{"compound": "B1 CTa", "method": "DFT-LDA", "density of states N(E) averaged over approximately EF ± 0.2 eV [states/eV per atom]": 0.306, "average vF [10⁵ m/s]": 9.785}